First-principles data

- K3VBr5 in P63/mcm: r²SCAN+U ΔE<sub>f</sub> -1.67 eV/atom
- NaLi2LuP2 in P-3m1: r2SCAN ΔE<sub>f</sub> -1.03 eV/atom
- PbIBr in Pnma: HSEsol theoretical energy band gap 3.19 eV
- La<sub>3</sub>Al<sub>2</sub>Ge<sub>2</sub> in #71: r2SCAN average volume per atom 26.2 Å^3/atom